DFT results

rhombohedral InB3N3P (space group No. 160)
functional: HSE12s
theoretical minimum direct band gap: 1.189 eV
hole effective mass (harmonic mean over directions): 0.356 m0

tetragonal KMg4SbBi2 (space group No. 123), +2.4% strain along the [001] axis, no transverse cell relaxation
functional: hybrid DFT (HSE06)
theoretical minimum direct band gap: 1.350 eV
E(ε) − E(0): 1.864 meV per atom
uniaxial normal stress (compression negative): 0.760 GPa

monoclinic Ca2Sb2O7 (space group No. 12)
functional: SOGGA
theoretical minimum direct band gap: 2.517 eV

rhombohedral LiSnF3 (space group No. 160), lattice fixed to that of LiGeF3
functional: DD-r2SCANH
theoretical minimum direct band gap: 6.599 eV

AgZn3InS5 (space group P1)
functional: TASK
theoretical minimum direct band gap: 2.594 eV

Ba2ZrGeO6 (space group P4/mmm)
functional: evGW@r2SCAN
theoretical minimum direct band gap: 4.314 eV

trigonal NaGeO6I (space group No. 149)
functional: hybrid DFT (HSE06)
theoretical minimum direct band gap: 4.927 eV

orthorhombic Al6P5As (space group No. 21), P = 3 GPa
functional: M11-L
theoretical minimum direct band gap: 2.394 eV